Calculated properties

1. a-InGaZnO₄ (low density, 4.75 g/cc), Zn atom (bonded to 4 O; 3.18 Å from the defect) at an O vacancy holding one H (charge -1; as H on metal; the missing O was bonded to 1 Ga and 3 Zn; nearest metals Ga at 1.7 Å, Zn at 1.8 Å, Zn at 2.1 Å, Ga at 3.7 Å and In at 3.7 Å): LAK on r²SCAN geometries (remark: such values missed their lab check; a learned potential made the glass; it may ionize in a larger cell; metals trap two of the electrons, and in HSE06 such forms are almost never as stable as charge +1) ⁶⁷Zn NQCC (C_Q) 28.4 MHz